Simulation summary

r2SCAN+rVV10 run on fluorinated wurtzite ZnO(10-10), with 11.9 F per nm², ligand transfer F* + SiBr4 → Br* + SiFBr3, which hands Br to a top Zn atom (originally bonded to 4 F and 1 O), 1.34 nm² cell (remark: the surface is metastable, as it has a lower form) finished: length of the newly formed Br-Zn bond in the product = 2.42 Å